Relaxed structures from a DFT study of the solute Bi on the (111) surface of Cu (Fm-3m); unreconstructed, with the B step (close-packed, with a triangular microfacet), on the vicinal (332) surface with terraces 11.7 Å wide, one Bi per 7.6 Å of step

They can include metastable forms, forms that only their symmetry keeps from distorting, and reference structures, such as a clean host or a free molecule. Many lattices were held, and may come from another functional.

A slab (1 Bi and 80 Cu atoms), relaxed in PBEsol with the first 39 atoms held:
81
Lattice="7.5721 0 0 0 11.8387 0 0 0 23.9" pbc="T T F"
Cu 1.262 7.534 5.503
Cu 3.786 7.534 5.503
Cu 6.31 7.534 5.503
Cu 0 9.686 5.884
Cu 2.524 9.686 5.884
Cu 5.048 9.686 5.884
Cu 1.262 0 6.264
Cu 3.786 0 6.264
Cu 6.31 0 6.264
Cu 0 2.152 6.645
Cu 2.524 2.152 6.645
Cu 5.048 2.152 6.645
Cu 1.262 4.305 7.025
Cu 3.786 4.305 7.025
Cu 6.31 4.305 7.025
Cu 0 6.457 7.406
Cu 2.524 6.457 7.406
Cu 5.048 6.457 7.406
Cu 1.262 8.61 7.786
Cu 3.786 8.61 7.786
Cu 6.31 8.61 7.786
Cu 0 10.762 8.167
Cu 2.524 10.762 8.167
Cu 5.048 10.762 8.167
Cu 1.262 1.076 8.547
Cu 3.786 1.076 8.547
Cu 6.31 1.076 8.547
Cu 0 3.229 8.928
Cu 2.524 3.229 8.928
Cu 5.048 3.229 8.928
Cu 1.262 5.381 9.308
Cu 3.786 5.381 9.308
Cu 6.31 5.381 9.308
Cu 0 7.534 9.689
Cu 2.524 7.534 9.689
Cu 5.048 7.534 9.689
Cu 1.262 9.686 10.069
Cu 3.786 9.686 10.069
Cu 6.31 9.686 10.069
Cu 0 11.836 10.439
Cu 2.518 11.831 10.444
Cu 5.054 11.831 10.444
Cu 3.786 2.149 10.808
Cu 1.263 2.153 10.805
Cu 6.309 2.153 10.805
Cu 0 4.309 11.182
Cu 2.523 4.31 11.181
Cu 5.049 4.31 11.181
Cu 1.261 6.457 11.58
Cu 3.786 6.452 11.576
Cu 6.311 6.457 11.58
Cu 0 8.613 11.983
Cu 2.524 8.602 11.958
Cu 5.048 8.602 11.958
Cu 1.243 10.743 12.349
Cu 6.329 10.743 12.349
Cu 3.786 10.758 12.327
Cu 0 1.074 12.691
Cu 2.521 1.075 12.692
Cu 5.051 1.075 12.692
Cu 1.264 3.242 13.047
Cu 3.786 3.246 13.044
Cu 6.308 3.242 13.047
Cu 0 5.426 13.484
Cu 2.527 5.43 13.484
Cu 5.045 5.43 13.484
Cu 1.283 7.525 13.859
Cu 6.289 7.525 13.859
Cu 3.786 7.55 13.856
Cu 2.559 9.706 14.221
Cu 5.013 9.706 14.221
Cu 1.282 0.049 14.596
Cu 3.786 0.025 14.576
Cu 6.29 0.049 14.596
Cu 0 2.16 14.938
Cu 2.527 2.154 14.94
Cu 5.046 2.154 14.94
Bi 0 9.554 15.136
Cu 1.264 4.264 15.241
Cu 3.786 4.263 15.24
Cu 6.308 4.264 15.241

A slab (1 Bi and 80 Cu atoms), relaxed in PBEsol with the first 39 atoms held:
81
Lattice="7.5721 0 0 0 11.8387 0 0 0 23.9" pbc="T T F"
Cu 1.262 7.534 5.503
Cu 3.786 7.534 5.503
Cu 6.31 7.534 5.503
Cu 0 9.686 5.884
Cu 2.524 9.686 5.884
Cu 5.048 9.686 5.884
Cu 1.262 0 6.264
Cu 3.786 0 6.264
Cu 6.31 0 6.264
Cu 0 2.152 6.645
Cu 2.524 2.152 6.645
Cu 5.048 2.152 6.645
Cu 1.262 4.305 7.025
Cu 3.786 4.305 7.025
Cu 6.31 4.305 7.025
Cu 0 6.457 7.406
Cu 2.524 6.457 7.406
Cu 5.048 6.457 7.406
Cu 1.262 8.61 7.786
Cu 3.786 8.61 7.786
Cu 6.31 8.61 7.786
Cu 0 10.762 8.167
Cu 2.524 10.762 8.167
Cu 5.048 10.762 8.167
Cu 1.262 1.076 8.547
Cu 3.786 1.076 8.547
Cu 6.31 1.076 8.547
Cu 0 3.229 8.928
Cu 2.524 3.229 8.928
Cu 5.048 3.229 8.928
Cu 1.262 5.381 9.308
Cu 3.786 5.381 9.308
Cu 6.31 5.381 9.308
Cu 0 7.534 9.689
Cu 2.524 7.534 9.689
Cu 5.048 7.534 9.689
Cu 1.262 9.686 10.069
Cu 3.786 9.686 10.069
Cu 6.31 9.686 10.069
Cu 0 0.006 10.435
Cu 2.52 0.006 10.431
Cu 5.052 0.006 10.431
Cu 1.26 2.168 10.826
Cu 3.786 2.16 10.813
Cu 6.312 2.168 10.826
Cu 0 4.318 11.246
Cu 2.522 4.314 11.212
Cu 5.05 4.314 11.212
Cu 1.27 6.458 11.591
Cu 3.786 6.452 11.598
Cu 6.302 6.458 11.591
Cu 0 8.616 11.929
Cu 2.538 8.624 11.93
Cu 5.034 8.624 11.93
Cu 1.265 10.758 12.318
Cu 3.786 10.774 12.303
Cu 6.307 10.758 12.318
Cu 0 1.07 12.704
Cu 2.523 1.066 12.693
Cu 5.049 1.066 12.693
Cu 1.277 3.214 13.124
Cu 3.786 3.219 13.076
Cu 6.295 3.214 13.124
Cu 2.58 5.417 13.558
Cu 4.992 5.417 13.558
Cu 3.786 7.597 13.847
Cu 1.339 7.74 13.832
Cu 6.233 7.74 13.832
Bi 0 5.582 14.169
Cu 0 9.747 14.216
Cu 2.55 9.747 14.219
Cu 5.022 9.747 14.219
Cu 1.269 11.804 14.586
Cu 3.786 11.802 14.582
Cu 6.303 11.804 14.586
Cu 0 2.006 14.995
Cu 2.552 2.008 14.974
Cu 5.02 2.008 14.974
Cu 3.786 4.111 15.31
Cu 1.349 3.917 15.601
Cu 6.223 3.917 15.601

A slab (1 Bi and 80 Cu atoms), relaxed in PBEsol with the first 39 atoms held:
81
Lattice="7.5721 0 0 0 11.8387 0 0 0 23.9" pbc="T T F"
Cu 1.262 7.534 5.503
Cu 3.786 7.534 5.503
Cu 6.31 7.534 5.503
Cu 0 9.686 5.884
Cu 2.524 9.686 5.884
Cu 5.048 9.686 5.884
Cu 1.262 0 6.264
Cu 3.786 0 6.264
Cu 6.31 0 6.264
Cu 0 2.152 6.645
Cu 2.524 2.152 6.645
Cu 5.048 2.152 6.645
Cu 1.262 4.305 7.025
Cu 3.786 4.305 7.025
Cu 6.31 4.305 7.025
Cu 0 6.457 7.406
Cu 2.524 6.457 7.406
Cu 5.048 6.457 7.406
Cu 1.262 8.61 7.786
Cu 3.786 8.61 7.786
Cu 6.31 8.61 7.786
Cu 0 10.762 8.167
Cu 2.524 10.762 8.167
Cu 5.048 10.762 8.167
Cu 1.262 1.076 8.547
Cu 3.786 1.076 8.547
Cu 6.31 1.076 8.547
Cu 0 3.229 8.928
Cu 2.524 3.229 8.928
Cu 5.048 3.229 8.928
Cu 1.262 5.381 9.308
Cu 3.786 5.381 9.308
Cu 6.31 5.381 9.308
Cu 0 7.534 9.689
Cu 2.524 7.534 9.689
Cu 5.048 7.534 9.689
Cu 1.262 9.686 10.069
Cu 3.786 9.686 10.069
Cu 6.31 9.686 10.069
Cu 0.001 0 10.436
Cu 2.523 0 10.436
Cu 5.048 11.836 10.44
Cu 1.262 2.161 10.826
Cu 3.785 2.155 10.81
Cu 6.312 2.155 10.81
Cu 0.001 4.315 11.192
Cu 2.523 4.315 11.192
Cu 5.048 4.316 11.181
Cu 3.779 6.45 11.583
Cu 6.317 6.45 11.583
Cu 1.262 6.454 11.579
Cu 0.001 8.593 11.96
Cu 2.523 8.593 11.96
Cu 5.048 8.591 11.956
Cu 3.787 10.747 12.323
Cu 6.309 10.747 12.323
Cu 1.262 10.752 12.324
Cu 0 1.077 12.701
Cu 2.524 1.077 12.701
Cu 5.048 1.067 12.693
Cu 3.787 3.242 13.049
Cu 6.309 3.242 13.049
Cu 1.262 3.274 13.093
Cu 0.002 5.444 13.51
Cu 2.522 5.444 13.51
Cu 5.048 5.443 13.483
Cu 1.262 7.57 13.869
Cu 3.787 7.565 13.864
Cu 6.309 7.565 13.864
Cu 0 9.695 14.221
Cu 2.524 9.695 14.221
Cu 5.048 9.697 14.219
Cu 1.262 11.822 14.576
Cu 3.783 11.823 14.579
Cu 6.313 11.823 14.579
Cu 2.527 2.109 14.95
Cu 5.048 2.097 14.928
Cu 7.569 2.109 14.95
Cu 3.843 4.229 15.246
Cu 6.253 4.229 15.246
Bi 1.262 4.444 15.823

A slab (1 Bi and 81 Cu atoms), relaxed in PBEsol with the first 39 atoms held:
82
Lattice="7.5721 0 0 0 11.8387 0 0 0 23.9" pbc="T T F"
Cu 1.262 7.534 5.503
Cu 3.786 7.534 5.503
Cu 6.31 7.534 5.503
Cu 0 9.686 5.884
Cu 2.524 9.686 5.884
Cu 5.048 9.686 5.884
Cu 1.262 0 6.264
Cu 3.786 0 6.264
Cu 6.31 0 6.264
Cu 0 2.152 6.645
Cu 2.524 2.152 6.645
Cu 5.048 2.152 6.645
Cu 1.262 4.305 7.025
Cu 3.786 4.305 7.025
Cu 6.31 4.305 7.025
Cu 0 6.457 7.406
Cu 2.524 6.457 7.406
Cu 5.048 6.457 7.406
Cu 1.262 8.61 7.786
Cu 3.786 8.61 7.786
Cu 6.31 8.61 7.786
Cu 0 10.762 8.167
Cu 2.524 10.762 8.167
Cu 5.048 10.762 8.167
Cu 1.262 1.076 8.547
Cu 3.786 1.076 8.547
Cu 6.31 1.076 8.547
Cu 0 3.229 8.928
Cu 2.524 3.229 8.928
Cu 5.048 3.229 8.928
Cu 1.262 5.381 9.308
Cu 3.786 5.381 9.308
Cu 6.31 5.381 9.308
Cu 0 7.534 9.689
Cu 2.524 7.534 9.689
Cu 5.048 7.534 9.689
Cu 1.262 9.686 10.069
Cu 3.786 9.686 10.069
Cu 6.31 9.686 10.069
Cu 0.001 11.837 10.439
Cu 2.524 11.836 10.439
Cu 5.047 11.837 10.439
Cu 1.261 2.152 10.806
Cu 3.787 2.152 10.806
Cu 6.31 2.16 10.815
Cu 0.003 4.318 11.199
Cu 2.524 4.308 11.186
Cu 5.045 4.318 11.199
Cu 1.257 6.461 11.572
Cu 3.791 6.461 11.572
Cu 6.31 6.456 11.601
Cu 0.001 8.597 11.965
Cu 2.524 8.598 11.953
Cu 5.047 8.597 11.965
Cu 1.264 10.744 12.334
Cu 3.784 10.744 12.334
Cu 6.31 10.753 12.324
Cu 2.524 1.066 12.693
Cu 5.051 1.069 12.693
Cu 7.569 1.069 12.693
Cu 1.259 3.232 13.061
Cu 3.789 3.232 13.061
Cu 6.31 3.252 13.068
Cu 2.524 5.409 13.434
Cu 0.001 5.442 13.523
Cu 5.047 5.442 13.523
Cu 1.236 7.588 13.884
Cu 3.812 7.588 13.884
Cu 6.31 7.579 13.882
Cu 2.524 9.707 14.245
Cu 5.055 9.719 14.228
Cu 7.565 9.719 14.228
Cu 1.261 0.002 14.587
Cu 3.787 0.002 14.587
Cu 6.31 0.005 14.587
Cu 0.003 2.13 14.942
Cu 2.524 2.124 14.941
Cu 5.045 2.13 14.942
Cu 1.249 4.238 15.299
Cu 3.799 4.238 15.299
Cu 6.31 4.235 15.269
Bi 2.524 6.515 15.986

A slab (1 Bi and 81 Cu atoms), relaxed in PBEsol with the first 39 atoms held:
82
Lattice="7.5721 0 0 0 11.8387 0 0 0 23.9" pbc="T T F"
Cu 1.262 7.534 5.503
Cu 3.786 7.534 5.503
Cu 6.31 7.534 5.503
Cu 0 9.686 5.884
Cu 2.524 9.686 5.884
Cu 5.048 9.686 5.884
Cu 1.262 0 6.264
Cu 3.786 0 6.264
Cu 6.31 0 6.264
Cu 0 2.152 6.645
Cu 2.524 2.152 6.645
Cu 5.048 2.152 6.645
Cu 1.262 4.305 7.025
Cu 3.786 4.305 7.025
Cu 6.31 4.305 7.025
Cu 0 6.457 7.406
Cu 2.524 6.457 7.406
Cu 5.048 6.457 7.406
Cu 1.262 8.61 7.786
Cu 3.786 8.61 7.786
Cu 6.31 8.61 7.786
Cu 0 10.762 8.167
Cu 2.524 10.762 8.167
Cu 5.048 10.762 8.167
Cu 1.262 1.076 8.547
Cu 3.786 1.076 8.547
Cu 6.31 1.076 8.547
Cu 0 3.229 8.928
Cu 2.524 3.229 8.928
Cu 5.048 3.229 8.928
Cu 1.262 5.381 9.308
Cu 3.786 5.381 9.308
Cu 6.31 5.381 9.308
Cu 0 7.534 9.689
Cu 2.524 7.534 9.689
Cu 5.048 7.534 9.689
Cu 1.262 9.686 10.069
Cu 3.786 9.686 10.069
Cu 6.31 9.686 10.069
Cu 2.528 0.004 10.433
Cu 5.048 0.005 10.432
Cu 7.568 0.004 10.433
Cu 1.262 2.158 10.805
Cu 3.793 2.154 10.812
Cu 6.303 2.154 10.812
Cu 0.001 4.314 11.188
Cu 2.523 4.314 11.188
Cu 5.048 4.311 11.188
Cu 1.262 6.464 11.606
Cu 3.786 6.454 11.585
Cu 6.31 6.454 11.585
Cu 0 8.594 11.959
Cu 2.524 8.594 11.959
Cu 5.048 8.601 11.971
Cu 1.262 10.758 12.31
Cu 3.791 10.761 12.322
Cu 6.305 10.761 12.322
Cu 2.526 1.076 12.692
Cu 5.048 1.056 12.731
Cu 7.57 1.076 12.692
Cu 1.262 3.24 13.058
Cu 3.788 3.243 13.054
Cu 6.309 3.243 13.054
Cu 0.002 5.441 13.506
Cu 2.522 5.441 13.506
Cu 5.048 5.431 13.497
Cu 3.794 7.542 13.877
Cu 6.302 7.542 13.877
Cu 1.262 7.566 13.944
Cu 2.581 9.677 14.197
Cu 5.048 9.692 14.23
Cu 7.515 9.677 14.197
Cu 1.262 0.06 14.592
Cu 3.78 11.827 14.636
Cu 6.316 11.827 14.636
Cu 2.531 2.149 14.947
Cu 7.565 2.149 14.947
Cu 5.048 2.128 14.958
Cu 3.79 4.25 15.249
Cu 6.306 4.25 15.249
Cu 1.262 4.256 15.254
Bi 1.262 10.014 16.394

A slab (1 Bi and 81 Cu atoms), relaxed in PBEsol with the first 39 atoms held:
82
Lattice="7.5721 0 0 0 11.8387 0 0 0 23.9" pbc="T T F"
Cu 1.262 7.534 5.503
Cu 3.786 7.534 5.503
Cu 6.31 7.534 5.503
Cu 0 9.686 5.884
Cu 2.524 9.686 5.884
Cu 5.048 9.686 5.884
Cu 1.262 0 6.264
Cu 3.786 0 6.264
Cu 6.31 0 6.264
Cu 0 2.152 6.645
Cu 2.524 2.152 6.645
Cu 5.048 2.152 6.645
Cu 1.262 4.305 7.025
Cu 3.786 4.305 7.025
Cu 6.31 4.305 7.025
Cu 0 6.457 7.406
Cu 2.524 6.457 7.406
Cu 5.048 6.457 7.406
Cu 1.262 8.61 7.786
Cu 3.786 8.61 7.786
Cu 6.31 8.61 7.786
Cu 0 10.762 8.167
Cu 2.524 10.762 8.167
Cu 5.048 10.762 8.167
Cu 1.262 1.076 8.547
Cu 3.786 1.076 8.547
Cu 6.31 1.076 8.547
Cu 0 3.229 8.928
Cu 2.524 3.229 8.928
Cu 5.048 3.229 8.928
Cu 1.262 5.381 9.308
Cu 3.786 5.381 9.308
Cu 6.31 5.381 9.308
Cu 0 7.534 9.689
Cu 2.524 7.534 9.689
Cu 5.048 7.534 9.689
Cu 1.262 9.686 10.069
Cu 3.786 9.686 10.069
Cu 6.31 9.686 10.069
Cu 0 0.002 10.423
Cu 2.528 11.837 10.437
Cu 5.044 11.837 10.437
Cu 1.265 2.157 10.805
Cu 3.786 2.162 10.8
Cu 6.307 2.157 10.805
Cu 0 4.312 11.19
Cu 2.523 4.313 11.192
Cu 5.049 4.313 11.192
Cu 1.263 6.45 11.586
Cu 3.786 6.459 11.582
Cu 6.309 6.45 11.586
Cu 0 8.589 11.949
Cu 2.52 8.604 11.977
Cu 5.052 8.604 11.977
Cu 1.259 10.759 12.318
Cu 6.313 10.759 12.318
Cu 3.786 10.749 12.357
Cu 0 1.072 12.683
Cu 2.531 1.08 12.686
Cu 5.041 1.08 12.686
Cu 1.258 3.23 13.064
Cu 3.786 3.249 13.057
Cu 6.314 3.23 13.064
Cu 0 5.426 13.504
Cu 2.526 5.436 13.504
Cu 5.046 5.436 13.504
Cu 1.269 7.535 13.877
Cu 6.303 7.535 13.877
Cu 3.786 7.566 13.877
Cu 0 9.628 14.182
Cu 2.513 9.697 14.27
Cu 5.059 9.697 14.27
Cu 1.322 0.04 14.576
Cu 3.786 0.008 14.603
Cu 6.25 0.04 14.576
Cu 0 2.11 14.991
Cu 2.537 2.151 14.954
Cu 5.036 2.151 14.954
Cu 1.261 4.243 15.252
Cu 6.311 4.243 15.252
Cu 3.786 4.262 15.257
Bi 0 10.754 16.504
